First-principles data

ZnTe (F-43m) at 6.25% Br occupancy of the Te site (1.1×10²¹ Br atoms per cm³), periodic array of neutral dopants, at the undoped r2SCAN+rVV10 lattice, no spin-orbit coupling
functional: DFT (r2SCAN)
remark: not checked against measurements; the sampled k-points may miss some valleys
Fermi level position above the CBM (pristine host, same electron density, compensating jellium): 0.689 eV

crystalline InGaZnO4 (R3m) containing 4.9×10²⁰ cm⁻³ of substitutional Si on 4% of the Zn positions, crystal with Ga and Zn in separate layers, periodic array of neutral dopants, at the undoped r2SCAN lattice, site symmetry m, no spin-orbit coupling
functional: TASK on r2SCAN geometries
remark: not checked against measurements
E_F − E_CBM: 1.040 eV

Te-doped InN (P63mc, 6.25% of N sites substituted, 2.0×10²¹ cm⁻³), periodic array of neutral dopants, at the undoped r2SCAN lattice, no spin-orbit coupling
functional: DFT (r2SCAN)
remark: not checked against measurements
height of the Fermi level above the conduction band bottom for rigid-band doping of the pure crystal to the same free-electron density: 2.065 eV
rigid-band density of states at the Fermi level of the undoped host at the same electron concentration: 3e+21 per eV per cm³

wurtzite CdSe (P63mc) with Al on 6.25% of the Cd sites (1.1×10²¹ cm⁻³), periodic array of neutral dopants, at the undoped r2SCAN+rVV10 lattice, no spin-orbit coupling
functional: TASK on r2SCAN geometries
remark: not checked against measurements; the Fermi level is uncertain
E_F − E_CBM: 1.338 eV

Zn2SnO4 (P4122) doped with Al on 3.12% of the Zn sites (7.7×10²⁰ cm⁻³), periodic array of neutral dopants, site beside 6 O, at the undoped r2SCAN lattice, no spin-orbit coupling
functional: DFT (r2SCAN)
remark: not checked against measurements
Fermi level position above the CBM (pristine host, same electron density, compensating jellium): 0.969 eV

silicon-doped InAlP2 (P-4m2) with [Si_Al] = 1.4×10²¹ cm⁻³ (12.5% of that sublattice), ordered alloy, periodic array of neutral dopants, at the undoped r2SCAN lattice, no spin-orbit coupling
functional: TASK on r2SCAN geometries
remark: not checked against measurements
height of the Fermi level above the conduction band bottom for rigid-band doping of the pure crystal to the same free-electron density: 0.275 eV
rigid-band density of states at the Fermi level of the undoped host at the same electron concentration: 6.9e+21 per eV per cm³

In2O3:Br (Ia-3, 4.17% of O sites, [Br] = 1.9×10²¹ cm⁻³), periodic array of neutral dopants, at the undoped r2SCAN lattice, no spin-orbit coupling
functional: DFT (r2SCAN)
remark: not checked against measurements
E_F − E_CBM: 1.680 eV

BP (F-43m) at 3.12% Sn occupancy of the B site (1.3×10²¹ Sn atoms per cm³), periodic array of neutral dopants, at the undoped r2SCAN lattice, no spin-orbit coupling
functional: DFT (r2SCAN)
remark: not checked against measurements
height of the Fermi level above the conduction band bottom for rigid-band doping of the pure crystal to the same free-electron density: 0.304 eV
rigid-band density of states at the Fermi level of the undoped host at the same electron concentration: 6.9e+21 per eV per cm³